DFT results

monoclinic NpCd2Na3S6 (space group C2/m, #12) | DFT (r2SCAN) | me*[100]: 2.7 m_e | electron effective mass along [010]: 6.4 m_e | effective electron mass along c*: 12 m_e
triclinic C13H13ClN4O (space group P-1, #2) | r2SCAN+rVV10 | me* (6° from [100]): 3.0 m_e | electron effective mass at 20° from the normal to the ac plane: 7.9 m_e | me* at 20° from c: 33 m_e
monoclinic Ti3FeBi5O15 (space group Cm, #8) | r2SCAN+U | electron effective mass along [010]: 1.4 m_e | me*[100]: 1.6 m_e
RbK2LiPb4 (space group Cmcm) | DFT (r2SCAN) | electron effective mass along [010]: 0.24 m_e | me*[100]: 0.24 m_e | c-axis electron effective mass: 0.51 m_e
monoclinic C2H2O4 (space group P21/c, #14) | r2SCAN+rVV10 | me* (11° from [100]): 1.8 m_e | electron effective mass along [010]: 4.5 m_e | electron effective mass in a direction tilted 11 degrees from the perpendicular to the ab plane: 5.2 m_e
C2H4AgN5O5 (space group Cc) | r2SCAN+rVV10 | c-axis electron effective mass: 6.5 m_e | me*[100]: 36 m_e
C8H18MnN16O6 (space group P-1) | r2SCAN+rVV10 | electron effective mass at 4° from the normal to the bc plane: 4.8 m_e | electron effective mass me* (5° off the b-axis): 31 m_e
Sr2AgBr5 (space group C2/c) | r2SCAN+rVV10 | effective electron mass along c*: 0.34 m_e | me*[100]: 0.35 m_e | electron effective mass along [010]: 0.41 m_e